DFT results

Within DFT (PBE), h-Al2Ti (under uniaxial strain of +2% in the [010] direction) is found to have a first-shell Al bond distance (max.) of 2.929 Å and an average transverse strain of -0.424 %. Within DFT (PBE), AlIn5N3As3 (space group Cm) (under uniaxial strain of +0.75% in the [010] direction) is found to have a first-shell Al bond distance (max.) of 1.931 Å and an average transverse strain of -0.231 %. Al3Cu2 (space group Immm) was studied in DFT (PBEsol), where its first-shell Al bond distance (max.) equals 2.869 Å. Al2B2N3P (space group Pmm2) (P = 1 GPa) was studied in rev-vdW-DF2, where its first-shell Al bond distance (max.) equals 1.948 Å and its ΔV/V equals -2.859 %. Al5Ti3 (space group Pmmm) (under uniaxial strain of +1% in the [100] direction) was studied in DFT (PBEsol), where its first-shell Al bond distance (max.) equals 2.916 Å and its average transverse strain equals -0.275 %. Within r2SCAN meta-GGA, AlCuAg (space group C2/m) (biaxial ε∥ = +1.5%, (001) plane) is found to have a first-shell Al bond distance (max.) of 3.014 Å and a strain perpendicular to the (001) plane of -2.560 %. Within DFT (PBE), In3AlP4 (space group Amm2) (-1% uniaxial strain along [010]) is found to have a first-shell Al bond distance (max.) of 2.456 Å and an average transverse strain of 0.265 %. Within DFT (PBE), Al3O4 (space group Imma) (P = 1.5 GPa) is found to have a first-shell Al bond distance (max.) of 2.017 Å and a ΔV/V of -0.873 %. BiAlAg6 (space group Pmm2) (under uniaxial strain of -0.75% in the [010] direction) was studied in DFT (PBE), where its first-shell Al bond distance (max.) equals 3.243 Å. AlFeBi2O6 (space group C2/m) (P = 4 GPa) was studied in DFT (PBEsol), where its first-shell Al bond distance (max.) equals 1.889 Å and its ΔV/V equals -2.435 %. AlGaMgO4 (space group Imma) was studied in DFT (PBE), where its first-shell Al bond distance (max.) equals 1.956 Å. Within DFT (PBE), AlCu2Sb (space group Pmn2_1) (under uniaxial strain of +3% in the [001] direction) is found to have a first-shell Al bond distance (max.) of 2.685 Å and an average transverse strain of -1.403 %. ScAlO3 (space group Cm) (-0.75% biaxial strain in the (100) plane) was studied in DFT (PBEsol), where its first-shell Al bond distance (max.) equals 2.122 Å and its strain perpendicular to the (100) plane equals 0.839 %. Al7Cu (space group C2/m) (biaxial ε∥ = -3.6%, (001) plane) was studied in r2SCAN meta-GGA, where its first-shell Al bond distance (max.) equals 2.858 Å and its strain perpendicular to the (001) plane equals 3.410 %. AlGa2InO6 (space group Cm) (biaxial ε∥ = +1.6%, (001) plane) was studied in DFT (PBEsol), where its first-shell Al bond distance (max.) equals 1.825 Å and its strain perpendicular to the (001) plane equals -0.942 %. Within DFT (PBEsol), AlGa3O6 (space group Cm) (under uniaxial strain of -2% in the [010] direction) is found to have a first-shell Al bond distance (max.) of 1.997 Å and an average transverse strain of 0.513 %.